Hf₇AsO₁₆ in P1, triclinic, (010) face | DFT-r2SCAN | E_surf 1.25 J/m²
MgPdSe in F-43m, (311) surface | DFT-r2SCAN (remark: perhaps lowered by a distortion) | E_surf 0.51 J/m²
In3GaO6 in Pna21, (120) surface | DFT-r2SCAN | E_surf 1.34 J/m²
TiCuGe in I4/mmm, (112) surface | DFT-r2SCAN | E_surf 1.50 J/m²